Calculated properties

Calculations on AlPS4 (P-42c) with rev-vdW-DF2 yield an interchain binding energy of 129 meV/Å and an energy of the isolated chain relative to the most stable bulk phase of 129 meV/Å.